Calculated properties

tetragonal ordered Hf0.5Zr0.5Pt6Ag (I4/mmm) was studied in r²SCAN (remark: doubtful: it includes the strain energy of another functional's geometry), where its energy of mixing from HfPt6Ag and ZrPt6Ag in the Cmmm structure equals -0.002 meV/atom.